Simulation summary

Within DD-RSH-CAM, rhenium substituting for tantalum (Re_Ta) in anosovite-type tantalum(V) nitride (8f Wyckoff site, 6 N neighbours, mean distance 2.09 Å) is found to have a r_min(Re–N), charge state q = -1 of 2.01 Å and a distance of the Re atom from the lattice site, charge -1 of 0.06 Å.
Within ωB97M-V/SMD//B3LYP-D4, the intermediate formed in water when NH3 cleaves the Si-N bond of Si(OH)3-NH2 (cluster model of Si3N4) (3 further explicit waters, etchant at 1 mol/L, associative path; at this point: adduct) is found to have a WBI of the Si–N bond to the leaving group of 0.42, an IAO charge on the central Si atom of 1.82 e and a charge of the departing N atom in the intrinsic atomic orbital basis of -0.76 e.
The scandium–copper complex (Sc_Hf–Cu_i) in monoclinic hafnia (charge -1, spin 1/2, about C1 symmetry, nucleus: Hf with 7 O at 2.09 to 2.30 Å and 1 Cu at 2.58 Å, 2.58 Å from the atom with the most spin) was studied in DD-PBE0 on HSE06 geometries (remark: this charge is never the stable one), where its spin-up minus spin-down electron count in the atom's Voronoi cell equals 0.163 electrons.
Sn_3 cluster on the clean RuO2(110) surface (prior to any reaction with the substrate) was studied in r2SCAN+rVV10 (remark: this method missed its lab check; the slab's magnetism may be an artefact), where its relative energy of the upright or heaped isomer with respect to the flat-lying isomer equals 2.23 eV.
The reaction AsH3(g) → AsH2* + H* (dissociative adsorption; AsH2 goes to the Ga adatom and H to the N rest atom) at an adatom and the nearest rest atom (bare Ga and bare N) on bare GaN(000-1)-2×2 surface with Ga adatoms (1.05 nm² simulation cell) was studied in r2SCAN+rVV10, where its zero-point vibrational energy (ZPVE) correction to the adsorption energy of the reactant before it reacts equals 0.05 eV and its ZPE contribution to the overall reaction energy, from the separated reactants to the product equals 0.16 eV.
Within ωB97X-D3(BJ), the gas-phase silylation MoO2(acac)2 + SiH2Cl2 → MoO2(SiHCl2)(acac) + Hacac (Hacac: acetylacetone (enol), acac: acetylacetonate) is found to have a reacting Mo-O bond length in reactant 1 of 2.00 Å, a MBO(Mo–O) for the reacting bond in the first reactant of 0.95, a q(Mo) (Hirshfeld, reactant 1) of 0.93 e, a r(H-Si) for the reacting bond of reactant 2 of 1.47 Å and a H-Si Mayer BO (reacting bond, reactant 2) of 0.94.
An O atom (bonded to 2 In and 1 Ga; 3.95 Å from the defect) at interstitial H (charge +1; as a hydroxyl; nearest metals Ga at 2.4 Å, In at 2.6 Å, In at 2.6 Å, In at 2.7 Å and In at 2.9 Å) in In-Ga-O in the amorphous phase (In:Ga at. ratio 1:1) was studied in DFT (r2SCAN) (remark: not checked against measurements; a learned potential made the glass; without the cell's charged background, about 0.2 eV higher per unit of positive charge; with the core hole its sign may differ), where its initial-state contribution to the O 1s binding energy shift from the average over O atoms in the defect-free film equals -0.58 eV and its defect-induced initial-state shift in the O 1s binding energy of the same atom equals 0.15 eV.
The recoil ejection of Br from the surface of initially bare Ge(100), with buckled dimers (p(2×2)), then modified (added HBr: 3.1 per nm²) (kick along the outward normal to the Br atom, which has 1 Br-Ge bond to the surface and is outermost, 1.28 nm² cell at 0 K) was studied in HSE06 on r2SCAN geometries (remark: the same calculation in r2SCAN missed its lab check on differences between elements' cohesive energies), where its unrelaxed binding energy of Br (cost of removal as a neutral atom, all atoms fixed) equals 3.22 eV.
[TaO(C2H4NO2)(OH)4]²⁻ dissolved in water (distorted octahedral, singlet, ligand bound by 1 amine N; ligand, in any protonation state: glycinate) was studied in B3LYP-D4/C-PCM with no outer waters, where its distance from the most positive H to its bonded O atom equals 0.967 Å, its zero point energy EZP equals 322.8 kJ mol⁻¹ and its CN_Ta equals 6.
trisilylamine adsorbed on bare bixbyite In2O3(111) (not dissociated, surface concentration 0.56E14 cm-2) was studied in r2SCAN+rVV10 (remark: at best metastable, as a reacted form is lower in r2SCAN+rVV10), where its surface deformation energy equals 0.31 eV, its adsorbate contribution to the deformation energy equals 1.65 eV, its adsorbate-slab interaction energy, excluding deformation energies equals -3.38 eV and its non-local dispersion part of the adsorption energy equals -0.54 eV.
Titanium substituting for zinc (Ti_Zn) in ordered ZnSe0.25S0.75 (#215) (ordered alloy) was studied in DD-RSH-CAM (remark: less sure for a partly filled d or f shell; this method missed its lab check), where its ε(+2/+1) − Ev equals 0.61 eV, its Ec − ε(+2/+1) equals 3.10 eV, its ε(+1/0) − Ev equals 2.02 eV and its Ec − ε(+1/0) equals 1.69 eV.
Within PBEsol ΔSCF on HSE06 geometries, an O atom (bonded to 2 Si at 1.60 to 1.64 Å with an angle of 150°; 3.0 Å from the defect's centre; 4.2 Å into the amorphous SiO2 from the interface) at interstitial H (charge -1; 4.5 Å into the amorphous SiO2 from the interface) in a stack of SiO2 on Si0.75Ge0.25(001) biaxially strained to the Si lattice constant (remark: atoms' shifts narrowly missed their lab check; one small model of the interface; the alloy is an ordered stand-in) is found to have an O 1s CLS vs. the same atom with the defect absent of -0.81 eV, a ΔEB^initial(O 1s) vs. the same atom without the defect of -0.72 eV and a final-state (screening) contribution to the O 1s binding energy shift relative to the same atom in the defect-free structure of -0.09 eV.
Within PBEsol on r2SCAN geometries, Sb substituted at the Ti position in non-crystalline Ru50Ti50 (site average) (remark: the same calculation in r2SCAN missed its lab check; a learned potential made the glass; only 1 site gave a value; sites were chosen for an easy hop of the host's atom) is found to have an excess activation energy of vacancy-mediated hopping over Ti's own (hop barrier difference less vacancy binding) of -0.53 eV.
Within optB88-vdW//rev-vdW-DF2, Al(C2H5)3 on Al/Cu-terminated θ-CuAl2(101) (remark: the same calculation in rev-vdW-DF2 missed its lab check on binding energies; some starts fell apart, so it may be short-lived) is found to have a harmonic ΔG_ads at 200 °C, 10 Pa of 0.15 eV, a harmonic ΔG_ads at 300 °C, 10 Pa of 0.43 eV and a harmonic ΔG_ads at 400 °C, 10 Pa of 0.70 eV.
The band of the Si-O stretch of OH bonded to Si (the lower in wavenumber of 2 such; 10 modes per cell) at the reacting site before the step O-H* + HfCl4 → O-HfCl3* + HCl on 4H-SiC(0001), with one OH on each top Si atom (1.0 nm² cell) was studied in r2SCAN+rVV10 (remark: an idealized termination), where its d_avg of the bonds involved in the stretching mode equals 1.654 Å and its bond-parallel Cartesian force constant k∥ between the two bonded atoms equals 23.5 eV/Å².
Within transition-state theory on r2SCAN+rVV10, the reaction Si-H + H2S → Si-SH + H2 of one molecule with one Si-H bond in amorphous H12Si108 (a-Si:H, 10 at.% H) (scissile Si–H bond of 1.5 Å, picked for low TS energy, attacked Si bound to 1 H and 3 Si, leaving H bound to 1 Si) (remark: not checked against measurements; a learned potential made the glass; other bonds change too; may be several orders of magnitude too high; the highest of 3 saddles; includes the molecule's move from another atom, where it may react more easily; a higher saddle may lie on the way; the gap nearly closes, so one determinant may be unreliable; no tunnelling or back reaction) is found to have a log10 of the first-order rate constant in s⁻¹ at 25 °C for a molecule adjacent to the bond of -4.1.
Ru diffusion along the Σ9 (221)[1-10] symmetric tilt grain boundary in fcc Ir was studied in DFT-PBEsol (remark: the same calculation in r2SCAN missed its lab check; not relaxed in its magnetic state), where its activation energy difference relative to bulk diffusion, along the easiest direction equals -1.73 eV and its activation energy in the easiest direction minus the bulk value, plus the segregation energy equals -1.78 eV.
Within ωB97M-V//ωB97X-D3(BJ), gaseous Cr(CO)5(N2) (name: pentacarbonyl(dinitrogen)chromium) (remark: not checked against measurements) is found to have an adiabatic electron affinity (optimised anion fragmented but still loosely held together) of 1.13 eV and a VDE (fragmented anion, loosely held together) of 2.26 eV.
Within CCSD(T)//ωB97X-D3(BJ), the gas-phase ion-pair formation e⁻ + GaMe2(SiCl3) → GaMe(SiCl3)⁺ + CH3⁻ + e⁻ (remark: not checked against measurements) is found to have a 0 K thermochemical limit for the reaction of 9.62 eV.
Interstitial Br in Mo3Si (Pm-3n) (under 1 bar each of HBr and H2, if no compound forms) was studied in RPBE on rescaled r2SCAN geometries (remark: not checked against measurements; the small cell strains the interstitial, raising its energy), where its log10 of the equilibrium concentration of dissolved Br in atoms per host atom at 100 °C equals -144.2, its log10 of the equilibrium concentration of dissolved Br in atoms per host atom at 400 °C equals -82.3 and its log10 of the equilibrium concentration of dissolved Br in atoms per host atom at 800 °C equals -53.6.
Within CCSD(T)//ωB97X-D3(BJ), gas-phase protolytic ligand exchange between GaF3 and (CH3)2NNH2 forming Ga(CH3N(CH3)NH)F2 and HF is found to have an enthalpy change of the reaction at 298 K of 19.4 kJ mol⁻¹.
Within HISS, interstitial hydrogen (H_i) in cubic boron arsenide (#216) (μ_tot(q = 0) = 1 μB, μ_tot(q = -1) = 0 μB, q = -1 in a metastable atomic configuration) is found to have a generalized coordinate change ΔQ, charge states 0/-1 of 1.94 amu^½ Å and a largest single-atom relaxation between charge states 0 and -1 of 0.22 Å.
an O vacancy with 2 H atoms added near the interface between SiO2 and GaN(1-100) (0.7 Å deep in a-SiO2, measured from interface 1) was studied in hybrid DFT (HSE06) (remark: one site in one model; the passivant doesn't stay bonded at the defect; this method missed its lab check), where its isotropic part of the 69Ga hyperfine tensor at the atom with the largest spin, charge state +3 equals 435.8 MHz.
Within RPBE on r2SCAN geometries, osmium diffusion by exchange with a vacancy in zirconium mononitride (#225) (Zr sublattice, paired with V_Zr, rich limits at the elemental references or the onset of spontaneous vacancy formation, other compounds not considered) (remark: the same calculation in r2SCAN missed its lab check; a structure wasn't relaxed in its final electronic state; diffusion in real samples may be far faster) is found to have an Ea for diffusion, equilibrium cv, Zr-rich of 4.16 eV and an Ea for diffusion, equilibrium cv, N-rich of 2.19 eV.